According to r2SCAN, Ag3In2(AsO4)3 (C2/c) has an electrons per atom (filled shells, As 4s) of 0.6, a band centre from the valence band top (filled shells, As 4s) of -9.91 eV, an electrons per atom (filled shells, As 4p) of 1.2, a band centre from the valence band top (filled shells, As 4p) of -6.17 eV, an electrons per atom (filled shells, O 2p) of 5.0 and a band centre from the valence band top (filled shells, O 2p) of -4.04 eV.

At the r2SCAN+rVV10 level, KAgSeCl6 (P312) shows an electrons per atom (filled shells, K 3p) of 6.0, a band centre from the valence band top (filled shells, K 3p) of -12.37 eV, an electrons per atom (filled shells, Ag 4d) of 9.9, a band centre from the valence band top (filled shells, Ag 4d) of -1.53 eV, an electrons per atom (filled shells, Se 4p) of 2.9 and an electrons per atom (filled shells, Cl 3p) of 5.4.